Au2Ni4MnMgN2 (space group I4/mmm) was studied in HSE (remark: not the ground state; doubtful), where its isotropic aggregate VS equals 2.652 km/s and its θD from elastic constants equals 384.3 K.